First-principles data

cubic InN, (110) facet, 10.6 Å film
functional: revPBE+D3(BJ)
remark: doubtful: it includes the strain energy of another functional's geometry
surface energy per unit area: 1.78 J/m²

Rh2Al9 in P21/c, (001) facet, 8.6 Å film
functional: GGA-PBEsol
surface energy per unit area: 1.73 J/m²

Ge2Si2N4SO in Cm
functional: PBEsol+D3
remark: doubtful
directionally averaged hole effective mass (harmonic mean): 1.465 m0

TaSiC2 in P3m1, neutral Ta on the Si site (Ta_{Si}) (site 1 of 3), 36-atom cell
functional: GGA-PBE
density of electronic states g(E) within roughly 0.4 eV on either side of the Fermi level: 0.355 states/eV per atom

Na2CuTiS4 in P-6m2, Ta-on-Ti substitution (Ta_{Ti}), 1 in 4
functional: GGA-PBE
remark: doubtful: it includes the strain energy of another functional's geometry
substitution energy: 0.60 eV

2H-LaBr2, two-dimensional structure, 1 layer
functional: r2SCAN+D3(BJ)
WF: 4.10 eV

TaW2Mo2 in Fmm2, (010) facet, 6.8 Å film
functional: GGA-PBE
mean nearest-neighbour distance: 2.713 Å
slab thickness between the outermost nuclei: 4.716 Å
minimum interatomic distance: 2.682 Å

YScN2 in C2/m
functional: RPBE
remark: doubtful: so small a gap may close between the k-points
calculated band gap: 0.07 eV

ReMoO6 in P4mm, Ta-on-Mo substitution (Ta_{Mo}), 1 in 4
functional: GGA-PBE
unit-cell parameter a: 5.345 Å
lattice parameter c: 3.924 Å
avg. dopant–NN distance (6 neighbors): 1.991 Å
volume change per atom: 1.767 %

TaAl3, (100) slab, about 8 Å thick, with Ga for the outermost Al
functional: GGA-PBE
mean nearest-neighbour distance: 2.724 Å
thickness excluding van der Waals radii: 6.061 Å
first-neighbor distance from a substitutional site to the film's host atoms: 2.731 Å

ordered Ge0.5Si0.5O2 in I-4
functional: GGA-PBE
unit-cell parameter a: 5.027 Å
lattice parameter c: 7.497 Å

Cu7Zn in P2/m, neutral missing Zn atom (v_{Zn}), 32-atom cell
functional: r2SCAN+rVV10
density of electronic states g(E) within roughly 0.4 eV on either side of the Fermi level: 0.298 states/eV per atom

L1₁-ordered PtCu
functional: WC
density of electronic states g(E) within roughly 0.2 eV on either side of the Fermi level: 0.440 states/eV per atom
average Fermi velocity: 7.244 10⁵ m/s

MgGeP2 in I-42d
functional: GGA-PBEsol
electron effective mass m*: 0.35 m0

SbBN2 in P3m1
functional: r2SCAN+rVV10
remark: doubtful: the average over energy may be far from the value at the Fermi level itself, and can even change the other way
density of electronic states g(E) within roughly 0.4 eV on either side of the Fermi level: 0.016 states/eV per atom

Ta3B2, (100) slab, about 9 Å thick, with Nb for the outermost Ta
functional: GGA-PBE
density of electronic states g(E) within roughly 0.2 eV on either side of the Fermi level: 0.565 states/eV per atom

TiCrSb2 in P-3m1
functional: r²SCAN
remark: doubtful
density of electronic states g(E) within roughly 0.2 eV on either side of the Fermi level: 0.354 states/eV per atom
average Fermi velocity: 2.821 10⁵ m/s
spin polarization ratio near the Fermi energy: -23.69 %
largest local spin magnetic moment μ_spin: 2.782 μ_B

GaTaO4 in I41/amd, (110) facet, 9.1 Å film
functional: optB88-vdW
VBM depth below vacuum: 7.75 eV

NbC in F-43m, (110) surface, 8.5 Å film
functional: DFT-LDA
WF: 4.28 eV
expt.: NbC (Fm-3m): work function = 3.8 eV

vacancy-ordered double perovskite Cs2ZrCl6
functional: DFT-LDA
remark: doubtful: it includes the strain energy of another functional's geometry
ΔE_f: -2.20 eV atom⁻¹
expt.: formation enthalpy = -1992 kJ/mol (298 K)

Sn3CSi12 in I-4m2
functional: GGA-PBE
density of electronic states g(E) within roughly 0.4 eV on either side of the Fermi level: 0.191 states/eV per atom

antifluorite Rb2Se, (111) facet, 4.6 Å film
functional: GGA-PBEsol
surface energy per unit area: 0.15 J/m²

YPb3 in Pm-3m, (111) surface, 8.5 Å film
functional: DFT-LDA
WF: 4.03 eV

BiSbS3 in C2/m
functional: PBE+D3(BJ)
average interlayer spacing: 8.807 Å